When the (100) surface of In3AlSb4 (C2/m) (21.0 Å film) is calculated with SCAN+rVV10, the average DOS within approximately ±0.2 eV of the Fermi level is 0.472 states/eV per atom. When a substitutional Pb impurity at the Sn site (Pb_{Sn}) in Li2HgSnTe4 (I-42m, #121) (substituted fraction x = 1/4) is calculated with r²SCAN, the energy of substitution is 0.51 eV.